{"compound": "Bi2OSe2", "space_group": "C2/m", "method": "rVV10", "calculated lowest direct bandgap [eV]": 0.738}
{"compound": "AlAs4BGa2", "space_group": "P3m1", "method": "DFT-r2SCAN", "calculated lowest direct bandgap [eV]": 0.208}
{"compound": "SnSi7", "space_group": "P-4m2", "system": "-1.2% biaxial strain in the (001) plane", "method": "PBE0", "calculated energy gap [eV]": 1.5}
{"compound": "double perovskite strontium aluminum tantalate", "system": "+1.2% uniaxial strain along [001]", "method": "DFT-HSE06", "calculated energy gap [eV]": 5.2}
{"compound": "GeSn3Ta4", "space_group": "P-43m", "method": "mBEEF", "E_form [eV per atom]": 1.6}
{"compound": "Al4BGaP6", "space_group": "Cm", "method": "PET-MAD-S 1.6 (machine-learned potential)", "Debye temperature Θ_D from the average sound velocity [K]": 556.9}
{"compound": "Cl4Ir4O3S", "space_group": "P3m1", "method": "HSE06+D3", "average volume per atom [Å3/atom]": 16}
{"compound": "CdPbSSe", "space_group": "P-6m2", "method": "HISS+SOC", "calculated energy gap [eV]": 1.0}
{"compound": "rock salt magnesium selenide", "space_group": "Fm-3m", "system": "-3% uniaxial strain along [111]", "method": "DFT-r2SCAN", "lowest zone-center optical phonon frequency (negative if imaginary) [1/cm]": 192.1}
{"compound": "Al6InP7", "space_group": "Imm2", "method": "DFT-HSE06", "calculated lowest direct bandgap [eV]": 2.031, "hole conductivity effective mass (directional harmonic mean) [m0]": 0.435}
{"compound": "cubic diamond (carbon)", "system": "-1.2% uniaxial strain along [111]", "method": "MACE-MPA-0 (machine-learned potential)", "ΔE vs. the undeformed cell [meV/atom]": 2.738, "uniaxial tensile stress (negative in compression) [GPa]": -12.98}
{"compound": "L21 InPd2Zr", "method": "TM", "average volume per atom [Å3/atom]": 18}
{"compound": "Al2NP", "space_group": "P-4m2", "method": "DFT-PBEsol", "remark": "doubtful: the average over energy may be far from the value at the Fermi level itself, and can even change the other way", "N(E) within ~0.2 eV of E_F [states/eV per atom]": 0.141}
{"compound": "SnGe", "space_group": "P-3m1", "system": "at 1 GPa", "method": "DFT-HSE06", "N(E) within ~0.2 eV of E_F [states/eV per atom]": 0.134}
{"compound": "TlCdRhBr6", "space_group": "P312", "method": "SCAN", "calculated energy gap [eV]": 1.9}
{"compound": "AsBaHHg", "space_group": "P4/nmm", "system": "-1.5% biaxial strain in the (001) plane", "method": "DFT-r2SCAN", "lowest zone-center optical phonon frequency (negative if imaginary) [1/cm]": 12.64}
{"compound": "CsRbTeSe", "space_group": "P3m1", "method": "DFT-HSE06", "average volume per atom [Å3/atom]": 47}
{"compound": "Ba2HfS4", "space_group": "I4/mmm", "system": "-2.25% biaxial strain in the (001) plane", "method": "HLE16", "remark": "doubtful", "one-third of the trace of the high-frequency dielectric tensor": 5.896, "n_avg (long-wavelength limit, mean over directions)": 2.428}
{"compound": "Hf4N", "space_group": "Pm-3m", "system": "-2.25% uniaxial strain along [001], other dimensions held", "method": "DFT-r2SCAN", "nearest-neighbor distance averaged over all atoms [angstrom]": 2.408, "d_min(N–first shell) [angstrom]": 2.199, "distance from N to its farthest first-shell neighbor [angstrom]": 2.249}
{"compound": "Sc2ZnO4", "space_group": "R3m", "method": "DFT-PBEsol", "Debye temperature Θ_D from the average sound velocity [K]": 534.0}
{"compound": "Cd2Mg2SSe5Zn2", "space_group": "C2", "method": "r2SCAN-L", "calculated energy gap [eV]": 1.7}
{"compound": "TaMo2Cu6Al3", "space_group": "Cmmm", "method": "rev-vdW-DF2", "calculated energy gap [eV]": 0.0}
{"compound": "Nb2W5", "space_group": "R-3m", "method": "rev-vdW-DF2", "calculated energy gap [eV]": 0.0}
{"compound": "Se6SnTaZr", "space_group": "P3m1", "method": "r2SCAN+rVV10", "remark": "without LO-TO splitting", "highest-frequency Γ mode without LO–TO splitting [1/cm]": 275}
{"compound": "HgI4Sr2", "space_group": "R-3m", "system": "on the lattice of Ca2HgI4", "method": "DFT-HSE06", "calculated energy gap [eV]": 3.6}
{"compound": "N4SiSnZn2", "space_group": "Pm", "method": "HSE12", "calculated energy gap [eV]": 1.5}
{"compound": "γ-nickel orthosilicate", "system": "+0.8% biaxial strain in the (110) plane", "method": "Hartree-Fock", "net spin moment [μB per atom]": 0.6}
{"compound": "Hf2Mn3Fe", "space_group": "R-3m", "system": "+2% uniaxial strain along [0001]", "method": "DFT-r2SCAN", "remark": "doubtful", "average volume per atom [Å3/atom]": 14}
{"compound": "In3N6Sc2Y", "space_group": "P3m1", "method": "r2SCAN+rVV10", "E_form [eV per atom]": -1.1}
{"compound": "La3SSb2", "space_group": "P-3m1", "method": "DFT-PBEsol", "remark": "without LO-TO splitting", "highest-frequency Γ mode without LO–TO splitting [1/cm]": 214}
{"compound": "SiSnTi2", "space_group": "I-4m2", "method": "rSCAN", "remark": "doubtful: it includes the strain energy of another functional's geometry", "E_form [eV per atom]": -0.4}
{"compound": "InPd2Pt", "space_group": "P4/mmm", "method": "DFT-PBEsol", "bulk modulus B_0 [GPa]": 191}